Compound & Space group & System & Theory & Remark & Result \\
\hline
Ba₂Au₄Sn₃Sb & No. 21 & In_{Au} center (site 1 of 3), on 1 of 12 sublattice sites & hybrid DFT (HSE06) & - & mean density of states in a window of roughly ±0.4 eV centred on E_F 0.334 states/eV per atom \\
Y₄Ag₃Zn & No. 123 & (110) surface plane, 12.6 Å thick film & hybrid DFT (HSE06) & - & mean density of states in a window of roughly ±0.2 eV centred on E_F 0.679 states/eV per atom \\
Ba₂OsInO₆ & No. 225 & Ba_{In}⁰ center, 40-site supercell & HSEsol & not the ground state & theoretical largest gap near E_F 0.389 eV; theoretical energy gap between occupied and unoccupied states 0.212 eV; M_tot per cell 11 μB; largest local spin magnetic moment μ_spin 1.640 μB \\
La4Ni3Sb8 & P-4m2 & - & DFT-PBEsol & - & enthalpy of formation -0.82 eV atom⁻¹ \\